Calculated properties

PBEsol on HSE06 geometries gives a Ge-site vacancy (V_Ge) in rutile GeO2 (charge -3, spin 1/2, about C1 symmetry) a net spin on all the Ge atoms of -0.02 electrons and a net spin on all the O atoms of 1.02 electrons.